Computed values

Task: estimate the Boltzmann equation in r2SCAN result for MoO$_{6}$Sn$_{2}$ [No. 136] (remark: without scattering by spins).
Answer: lattice thermal conductivity anisotropy ratio κ$_{max}$/κ$_{min}$ at 300 K (BTE, r2SCAN) 1.10, minimum over directions of the lattice thermal conductivity κ$_{l}$ at 300 K from r2SCAN Boltzmann transport 15.15 W/mK and directionally averaged lattice thermal conductivity κ$_{L}$ at 300 K from the r2SCAN phonon BTE 16.13 W/mK

Q: What does Boltzmann equation in r2SCAN give for IrO$_{12}$Sc$_{6}$ [No. 148] (remark: without scattering by spins)?
A: The lattice thermal conductivity anisotropy ratio κ$_{max}$/κ$_{min}$ at 300 K (BTE, r2SCAN) is 1.30, the minimum over directions of the lattice thermal conductivity κ$_{l}$ at 300 K from r2SCAN Boltzmann transport is 5.92 W/mK and the Tr(κ$_{L}$)/3 (r2SCAN, T = 300 K) is 6.52 W/mK.

Task: estimate the Boltzmann equation in r2SCAN+rVV10 result for BiIn$_{2}$P [No. 122] (remark: without scattering by electrons).
Answer: lattice thermal conductivity anisotropy ratio κ$_{max}$/κ$_{min}$ at 300 K (BTE, r2SCAN) 1.18, minimum over directions of the lattice thermal conductivity κ$_{l}$ at 300 K from r2SCAN Boltzmann transport 4.88 W/mK, directionally averaged lattice thermal conductivity κ$_{L}$ at 300 K from the r2SCAN phonon BTE 5.46 W/mK and r²SCAN+rVV10 κ$_{l}$,avg at T = 300 K and grain size d = 20 nm 1.329 W/mK

Task: estimate the Boltzmann equation in r2SCAN result for CrLuMgS$_{4}$ [No. 74] (remark: without scattering by spins).
Answer: lattice thermal conductivity anisotropy ratio κ$_{max}$/κ$_{min}$ at 300 K (BTE, r2SCAN) 1.31, minimum over directions of the lattice thermal conductivity κ$_{l}$ at 300 K from r2SCAN Boltzmann transport 8.08 W/mK and Tr(κ$_{L}$)/3 (r2SCAN, T = 300 K) 9.37 W/mK

Task: estimate the Boltzmann equation in r2SCAN result for LiV2F7 [C2/c] (remark: without scattering by spins).
Answer: lattice thermal conductivity anisotropy ratio κ$_{max}$/κ$_{min}$ at 300 K (BTE, r2SCAN) 3.17, minimum over directions of the lattice thermal conductivity κ$_{l}$ at 300 K from r2SCAN Boltzmann transport 1.85 W/mK and Tr(κ$_{L}$)/3 (r2SCAN, T = 300 K) 3.84 W/mK

Q: What does Boltzmann equation in r2SCAN give for Ce$_{2}$OS$_{2}$ [No. 14] (remark: without scattering by spins)?
A: The lattice thermal conductivity anisotropy ratio κ$_{max}$/κ$_{min}$ at 300 K (BTE, r2SCAN) is 1.34, the minimum over directions of the lattice thermal conductivity κ$_{l}$ at 300 K from r2SCAN Boltzmann transport is 2.56 W/mK and the Tr(κ$_{L}$)/3 (r2SCAN, T = 300 K) is 3.1 W/mK.

Task: estimate the Boltzmann equation in r2SCAN+rVV10 result for Cu$_{2}$GeHgSe$_{2}$Te$_{2}$ [No. 5] (remark: without scattering by electrons).
Answer: lattice thermal conductivity anisotropy ratio κ$_{max}$/κ$_{min}$ at 300 K (BTE, r2SCAN) 1.28, minimum over directions of the lattice thermal conductivity κ$_{l}$ at 300 K from r2SCAN Boltzmann transport 1.48 W/mK and mean phonon thermal conductivity κ$_{ph}$ at 300 K calculated using r2SCAN with van der Waals corrections 1.73 W/mK

Task: estimate the Boltzmann equation in r2SCAN+rVV10 result for AlCuSe$_{4}$Si [No. 82].
Answer: lattice thermal conductivity anisotropy ratio κ$_{max}$/κ$_{min}$ at 300 K (BTE, r2SCAN) 1.37, minimum over directions of the lattice thermal conductivity κ$_{l}$ at 300 K from r2SCAN Boltzmann transport 5.91 W/mK, mean relative phonon linewidth at 300 K (dispersion-corrected r2SCAN) 1.2 % and directionally averaged lattice thermal conductivity κ$_{L}$ at 300 K from the r2SCAN phonon BTE 6.63 W/mK

Q: What does Boltzmann equation in r2SCAN give for Li2EuSiSe4 [I-42m] (remark: without scattering by spins)?
A: The lattice thermal conductivity anisotropy ratio κ$_{max}$/κ$_{min}$ at 300 K (BTE, r2SCAN) is 1.18, the minimum over directions of the lattice thermal conductivity κ$_{l}$ at 300 K from r2SCAN Boltzmann transport is 1.76 W/mK and the directionally averaged lattice thermal conductivity κ$_{L}$ at 300 K from the r2SCAN phonon BTE is 1.97 W/mK.

Q: What does Boltzmann equation in r2SCAN give for Mg3CdS4 [P-43m]?
A: The lattice thermal conductivity anisotropy ratio κ$_{max}$/κ$_{min}$ at 300 K (BTE, r2SCAN) is 1.00, the minimum over directions of the lattice thermal conductivity κ$_{l}$ at 300 K from r2SCAN Boltzmann transport is 12.69 W/mK, the mean relative phonon linewidth at 300 K (r2SCAN) is 0.9 % and the directionally averaged lattice thermal conductivity κ$_{L}$ at 300 K from the r2SCAN phonon BTE is 12.69 W/mK.

Task: estimate the Boltzmann equation in r2SCAN result for GaHgSbTe [No. 160] (remark: without scattering by electrons).
Answer: lattice thermal conductivity anisotropy ratio κ$_{max}$/κ$_{min}$ at 300 K (BTE, r2SCAN) 1.66, minimum over directions of the lattice thermal conductivity κ$_{l}$ at 300 K from r2SCAN Boltzmann transport 1.40 W/mK, directionally averaged lattice thermal conductivity κ$_{L}$ at 300 K from the r2SCAN phonon BTE 2.02 W/mK and r2SCAN orientationally averaged lattice thermal conductivity κ$_{lat}$ for 20 nm grains at 300 K 1.01 W/mK

Task: estimate the Boltzmann equation in r2SCAN result for Mg$_{6}$S$_{5}$Se [No. 12].
Answer: lattice thermal conductivity anisotropy ratio κ$_{max}$/κ$_{min}$ at 300 K (BTE, r2SCAN) 1.10, minimum over directions of the lattice thermal conductivity κ$_{l}$ at 300 K from r2SCAN Boltzmann transport 6.06 W/mK, mean fractional phonon linewidth at T = 300 K from r²SCAN Boltzmann transport calculations 1.74 % and Tr(κ$_{L}$)/3 (r2SCAN, T = 300 K) 6.27 W/mK

Q: What does Boltzmann equation in r2SCAN+rVV10 give for In4Sb3As [P-43m] (remark: without scattering by electrons)?
A: The lattice thermal conductivity anisotropy ratio κ$_{max}$/κ$_{min}$ at 300 K (BTE, r2SCAN) is 1.00, the minimum over directions of the lattice thermal conductivity κ$_{l}$ at 300 K from r2SCAN Boltzmann transport is 11.31 W/mK and the directionally averaged lattice thermal conductivity κ$_{L}$ at 300 K from the r2SCAN phonon BTE is 11.31 W/mK.

Task: estimate the Boltzmann equation in r2SCAN+rVV10 result for As$_{7}$In$_{8}$P [No. 216].
Answer: lattice thermal conductivity anisotropy ratio κ$_{max}$/κ$_{min}$ at 300 K (BTE, r2SCAN) 1.00, minimum over directions of the lattice thermal conductivity κ$_{l}$ at 300 K from r2SCAN Boltzmann transport 26.64 W/mK, mean fractional phonon linewidth at T = 300 K from r²SCAN Boltzmann transport calculations 0.90 % and mean phonon thermal conductivity κ$_{ph}$ at 300 K calculated using r2SCAN with van der Waals corrections 26.64 W/mK

Q: What does Boltzmann equation in r2SCAN+rVV10 give for GaSY$_{2}$ [No. 63] (remark: without scattering by electrons; metallic, and in good metals electrons carry most of the heat; the lattice part leaves out scattering by electrons, so may be too high)?
A: The lattice thermal conductivity anisotropy ratio κ$_{max}$/κ$_{min}$ at 300 K (BTE, r2SCAN) is 2.48, the minimum over directions of the lattice thermal conductivity κ$_{l}$ at 300 K from r2SCAN Boltzmann transport is 6.67 W/mK, the directionally averaged lattice thermal conductivity κ$_{L}$ at 300 K from the r2SCAN phonon BTE is 12.23 W/mK and the r²SCAN+rVV10 κ$_{l}$,avg at T = 300 K and grain size d = 20 nm is 3.906 W/mK.

Q: What does Boltzmann equation in r2SCAN give for AgInPo$_{4}$Zn$_{2}$ [No. 121] (remark: without scattering by electrons)?
A: The lattice thermal conductivity anisotropy ratio κ$_{max}$/κ$_{min}$ at 300 K (BTE, r2SCAN) is 1.15, the minimum over directions of the lattice thermal conductivity κ$_{l}$ at 300 K from r2SCAN Boltzmann transport is 1.79 W/mK and the Tr(κ$_{L}$)/3 (r2SCAN, T = 300 K) is 1.97 W/mK.